We ran r2SCAN on HSE06 geometries on a substitutional lithium impurity at the hafnium site in m-HfO2 (charge -2, spin 1/2, about C1 symmetry, nucleus: Hf with 7 O at 2.04 to 2.22 Å, 2.21 Å from the atom with the most spin) (remark: this charge is never the stable one; the isotropic part lacks core polarization) and found that its isotropic hyperfine coupling constant of ¹⁷⁷Hf is -18.0 MHz and its b(¹⁷⁷Hf) in A∥ = a + 2b is -0.71 MHz.